Computed values

When W2MoSi6 [#21] is calculated with DFT-HSE06, the computed bandgap is 0.4 eV.
We ran PET-MAD-S 1.6 (machine-learned potential) on neutral titanium on the molybdenum site in TiMoC [#156] (27 atoms per supercell, pure elements as reference) and found that its formation energy is -0.9 eV.
We ran r2SCAN+rVV10 on a neutral missing indium atom (site 4 of 5) in a sheet of In5GaSe6 (36-atom supercell) and found that its total spin magnetic moment of the cell is 0.967 μ_B and its maximum site-projected spin moment is 0.116 μ_B.
When the (11-20) surface of MoP [P-6m2] (8.1 Å film) is calculated with RPBE (remark: doubtful: it includes the strain energy of another functional's geometry), the surface energy per unit area is 2.3 J/m2.
When NiCuSi [#216] is calculated with DFT-PBEsol (remark: without LO-TO splitting), the highest optical phonon frequency at Γ is 322 cm^-1.
When GeSiO4 [P21/c] is calculated with DFT-PBE, the unit cell dimension a is 5.169 Å, the unit-cell parameter b is 4.370 Å, the c is 5.169 Å, the ρ is 5.143 g/cc, the average nearest-neighbor distance is 1.796 Å and the conventional unit-cell parameter β is 114.3 degrees.
We ran DFT-PBEsol on a neutral missing nitrogen atom (next to 1 Ga and 3 In) in InGaN2 [#160] (28 atoms per supercell, pure elements as reference) and found that its formation energy is 1.4 eV.
We ran PBE+D3(BJ) on vanadium(IV) sulfide (VS2) [#194] and found that its density of states within about 0.2 eV of the Fermi energy is 0.490 states/eV per atom, its spin polarization P close to the Fermi level is -31.41 % and its maximum site-projected spin moment is 0.708 μ_B.
We ran DFT-PBEsol on the (11-20) surface of CoNiAs2 [P-3m1] (5.4 Å film) (remark: doubtful: it includes the strain energy of another functional's geometry) and found that its surface energy per unit area is 1.4 J/m2.
When rutile-type iridium(IV) oxide is calculated with DFT-PBE, the density of states within about 0.4 eV of the Fermi energy is 0.483 states/eV per atom.
We ran DFT-PBEsol on RbCsPtI6 [#216] and found that its unit cell dimension a is 11.22 Å.
When a (100) slab of WMo3 [#12] (t_film = 13.3 Å) is calculated with DFT-r2SCAN, the average nearest-neighbor distance is 2.678 Å, the z_max − z_min of the slab's atomic positions is 11.03 Å and the minimum nearest-neighbour distance is 2.635 Å.
We ran revPBE on scandium replacing titanium (next to 5 Ge, 5 Si and 4 Ti) in TiGeSi [#3] (dopant: Sc, 25%) and found that its density of states within about 0.4 eV of the Fermi energy is 0.453 states/eV per atom.
When a (001) slab of NiCoB2 [#11] (t_film = 10.7 Å) is calculated with DFT-r2SCAN, the average nearest-neighbor distance is 1.918 Å, the z_max − z_min of the slab's atomic positions is 9.521 Å and the minimum nearest-neighbour distance is 1.775 Å.
When neutral interstitial hydrogen in 1T-iron diiodide (supercell of 27 atoms, under iron-rich conditions) is calculated with SevenNet-l3i5 (machine-learned potential) (remark: doubtful: it includes the strain energy of another functional's geometry), the formation energy is 1.4 eV.
We ran DFT-PBEsol on a neutral missing silicon atom (5-fold site) in BaPtSi3 [#107] (25-atom supercell) and found that its density of states within about 0.4 eV of the Fermi energy is 0.332 states/eV per atom.